Task: estimate the DFT (r2SCAN) result for TaNbO5 (Cc) (at 300 K).
Answer: frequency below which heat is carried in 100 nm grains (50%) 77 cm-1 and frequency below which heat is carried in 100 nm grains (90%) 252 cm-1